Q: What does DFT-r2SCAN give for an Os_Ru center in monoclinic Ba1 F1 O4 Ru1 in C2/m (sublattice concentration 1/4)?
A: The total magnetic moment per cell is 4 μ_B and the maximum spin magnetic moment on a single atom is 0.554 μ_B.

Q: What does optB88-vdW give for W substituting for Hf (14-fold site) in Hf4O in C2/c (1 in 24) (remark: doubtful: it includes the strain energy of another functional's geometry)?
A: The energy of substitution is 1.92 eV.

Q: What does MS1 give for a Zn_Ni center (4-fold site) in tetragonal Au1 Ni5 Te8 in I-4m2 (sublattice concentration 1/10)?
A: The density of states within about 0.4 eV of the Fermi energy is 0.587 states/eV per atom.

Q: What does DFT-PBEsol give for cubic Ba4 Pd3 in I-43d?
A: The density of states within about 0.4 eV of the Fermi energy is 0.545 states/eV per atom.

Q: What does DFT-PBEsol give for the (110) surface of MgYAuAg in F-43m (4.9 Å film)?
A: The vacuum work function is 3.43 eV.

Task: estimate the DFT-r2SCAN result for monoclinic Li1 O6 Si2 Ti1 (110) in C2/c (film thickness 12.6 Å).
Answer: magnetic moment per atom 0.10 Bohr magnetons per atom

Q: What does DFT-HSE06 give for tetragonal Mg1 Rh5 Ti4 in P4/mmm?
A: The density of states within about 0.2 eV of the Fermi energy is 0.624 states/eV per atom.

Task: estimate the DFT-r2SCAN result for orthorhombic Co5 Ni5 Y2 in Pmmm.
Answer: lattice constant a 3.979 Å, cell parameter along the b axis 4.766 Å and c lattice constant 8.615 Å

Task: estimate the SevenNet-l3i5 (machine-learned potential) result for tetragonal Ni1 Rh5 in P4/mmm.
Answer: lowest zone-centre optic mode frequency (negative when imaginary) 81.67 cm⁻¹

Task: estimate the PET-OMAD-S (machine-learned potential) result for orthorhombic S1 Se1 Te1 Zn3 in Imm2.
Answer: bulk modulus B0 60 GPa

Task: estimate the DFT-r2SCAN result for monoclinic As1 F6 K1 (010) in C2/m (film thickness 15.4 Å).
Answer: E_surf 0.09 J/m2

Q: What does MACE-MPA-0 (machine-learned potential) give for monoclinic Ni7 Rh3 (110) in C2/m (film thickness 13.8 Å)?
A: The E_surf is 2.33 J/m2.

Task: estimate the revTPSS result for tetragonal Ge1 Hf1 O4 in I41/amd.
Answer: hole effective mass (harmonic mean over directions) 2.310 m₀

Task: estimate the HSEsol result for orthorhombic Al2 In3 Sb5 (100) in Imm2 (film thickness 9.0 Å).
Answer: electron affinity 3.84 eV

Task: estimate the SevenNet-l3i5 (machine-learned potential) result for rhombohedral La2 Mg1 Mn1 O6 (11-20) in R-3 (film thickness 5.5 Å).
Answer: E_surf 0.90 J/m2

Q: What does r2SCAN+D3(BJ)-ATM give for orthorhombic Ru1 Ti2 (010) in Cmcm (film thickness 13.2 Å)?
A: The density of states within about 0.2 eV of the Fermi energy is 1.035 states/eV per atom.

Q: What does DFT-PBEsol give for a neutral Mn_Fe center in orthorhombic B2 Fe1 Mn1 in Amm2 (24-atom supercell, elemental reference states)?
A: The E_form is -0.22 eV.

Q: What does DFT-PBEsol give for As substituting for Te in KAuTe2 in P4/mbm (1 in 16)?
A: The total magnetic moment per cell is 1 μ_B and the maximum spin magnetic moment on a single atom is 0.262 μ_B.

Q: What does r2SCAN+D3(BJ) give for monoclinic Bi1 Sb1 Se1 Te2 in Cm?
A: The lattice constant a is 22.13 Å, the cell parameter along the b axis is 4.254 Å, the c lattice constant is 10.41 Å, the density is 6.956 g/cm3, the average nearest-neighbor distance is 2.965 Å and the lattice angle β of the conventional cell is 103.7 deg.

Task: estimate the DFT-HSE06 result for a Ta_Hf center in orthorhombic Cr1 Hf1 Si1 in Pnma (sublattice concentration 1/8).
Answer: density of states within about 0.4 eV of the Fermi energy 0.352 states/eV per atom

Task: estimate the r2SCAN+SOC result for rhombohedral Nb1 P3 Ta2 (10-10) in R32 (film thickness 6.6 Å).
Answer: vacuum work function 4.33 eV

Task: estimate the BEEF-vdW result for a neutral Au vacancy (next to 5 Au, 4 In and 1 Sn) in Au6In2Sn in C2/m (27-atom cell, from the pure elements) (remark: doubtful: it includes the strain energy of another functional's geometry).
Answer: E_form -0.11 eV

Task: estimate the GAM result for a nanosheet of monoclinic S2 Sb6 Se2 Te5 in C2/m (2-layer).
Answer: electron affinity 4.26 eV

Q: What does DFT-r2SCAN give for a neutral Vac_Ge center (site 1 of 3) in monoclinic Ge2 Sc1 in C2/c (simulation box of 48 atoms)?
A: The average displacement of first-nearest-neighbor atoms away from the defect site is 0.010 Å and the maximum host-atom displacement is 0.069 Å.

Task: estimate the r2SCAN+rVV10 result for tetragonal F8 Fe2 Hf1 (110) in I-42m (film thickness 10.4 Å).
Answer: ionization potential 5.26 eV

Task: estimate the MACE-MPA-0 (machine-learned potential) result for monoclinic Co1 Ni1 Ru1 in C2/m.
Answer: Voigt–Reuss–Hill shear modulus 121.3 GPa, isotropic Young's modulus in the Voigt–Reuss–Hill (VRH) scheme 309.5 GPa, ν_VRH 0.276, polycrystalline longitudinal elastic wave velocity vl 6.244 km s⁻¹, polycrystalline shear wave velocity 3.473 km s⁻¹ and ΘD (elastic) 502.4 K

Q: What does PET-OMat-S (machine-learned potential) give for monoclinic Au3 Ge2 Sn2 in C2/m?
A: The Voigt–Reuss–Hill shear modulus is 9.49 GPa, the isotropic Young's modulus in the Voigt–Reuss–Hill (VRH) scheme is 27.04 GPa, the ν_VRH is 0.425, the polycrystalline longitudinal elastic wave velocity vl is 2.657 km s⁻¹, the polycrystalline shear wave velocity is 0.959 km s⁻¹ and the ΘD (elastic) is 115.1 K.

Task: estimate the DFT-HSE06 result for Cd substituting for Ga (next to 4 Sb) in Ga7P2As2Sb3 in P1 (1 in 14).
Answer: energy of substitution 0.99 eV

Q: What does optB88-vdW give for rhombohedral As2 Cs4 Zn1 (11-20) in R-3m (film thickness 12.3 Å)?
A: The ionization potential is 1.78 eV.

Q: What does PET-OMat-S (machine-learned potential) give for Br substituting for Se (next to 2 Ta and 1 Zr) in Zr2TaSe6 in P-1 (1 in 24) (remark: doubtful: it includes the strain energy of another functional's geometry)?
A: The energy of substitution is -0.36 eV.

Task: estimate the DFT-HSE06 result for Ta8ScV15 in R-3m.
Answer: density of states within about 0.4 eV of the Fermi energy 0.986 states/eV per atom

Q: What does r2SCAN+SOC give for a neutral H interstitial in Mo3Ni2N in P4132 (24-atom cell)?
A: The density of states within about 0.4 eV of the Fermi energy is 0.542 states/eV per atom.